Computed values

formula; symmetry; theory; remark; enthalpy of formation [eV atom⁻¹]; measured
SrGaB2S6; No. 148; rVV10; doubtful: it includes the strain energy of another functional's geometry; -0.77; -
Cd4ZnS3Se2; Imm2; DFT-LDA; -; -0.64; -
Zr3Ti6CN2; C2/m; r2SCAN+D3(BJ)-ATM+SOC; -; -0.94; -
MoWSe6; No. 12; AM05; doubtful: it includes the strain energy of another functional's geometry; -0.23; -
Ca3VN3; No. 63; DFT (PBEsol); -; -1.18; -
Cs2Ca2AsSb; P4mm; vdW-DF; -; -1.05; -
NbSe; No. 187; RPA@r2SCAN; -; -0.71; -
Ti6ZnSn2; No. 189; r2SCAN+SOC; -; -0.26; -
Sc2Zr2Ag; I4/mmm; r2SCAN meta-GGA; -; -0.10; -
SrSnO2; No. 59; BEEF-vdW; -; -2.12; -
BaSr3O4; Pm-3m; RPA@r2SCAN; -; -2.93; -
HfNbN2; Pmm2; DFT-LDA; doubtful: it includes the strain energy of another functional's geometry; -1.90; -
GaPOS3; No. 1; r2SCAN meta-GGA; -; -0.94; -
Ga3InAs2Sb2; No. 25; mBEEF; -; -0.25; -
Pt5Au; No. 189; DFT-LDA; doubtful: it includes the strain energy of another functional's geometry; 0.12; -
Pb3SnO6; No. 148; DFT (PBEsol); -; -1.20; -
Al4BAs5; R3m; HSE06 hybrid DFT; doubtful: it includes the strain energy of another functional's geometry; -0.39; -
LuInTa2O8; No. 8; DFT-LDA; doubtful: it includes the strain energy of another functional's geometry; -3.10; -
Ca2SrI6; No. 189; HSE06 hybrid DFT; -; -1.77; -
H2GaBr5; No. 1; rVV10; -; -0.71; -
Mg2SeTe; No. 166; optB88-vdW; -; -1.13; -
Ge4SnSe3Te2; No. 160; r2SCAN meta-GGA; -; -0.15; -
BaHgAsH; No. 129; PBEsol+D3(BJ); doubtful: it includes the strain energy of another functional's geometry; -0.57; -
BaO2; No. 141; DFT-LDA; doubtful: a missing or small moment may come from starting with too little spin, or none; -1.18; BaO2 (I4/mmm): formation enthalpy = -629.7 kJ/mol (298 K)
beta-Ta2H; -; SCAN; -; -0.16; Ta2H (phase not stated): formation enthalpy = -32.6 kJ/mol, or -0.113 eV/atom (single crystal, 298 K)
Ti2PdCu; No. 123; r2SCAN+rVV10; doubtful: it includes the strain energy of another functional's geometry; -0.27; -
AlY4Ga3; P4/mmm; AM05; doubtful: it includes the strain energy of another functional's geometry; -0.58; -
Al2Te2S; No. 1; DFT (PBEsol); -; -0.57; -
Zr3Nb2MoN6; P3m1; MACE-MPA-0 (machine-learned potential); -; -1.21; -
AgZn2AlSe3S; No. 8; DFT (PBEsol); -; -0.65; -
SnPb3S3Se; No. 47; r2SCAN meta-GGA; -; -0.61; -
In2C3N6; No. 155; DFT (PBEsol); -; 0.09; -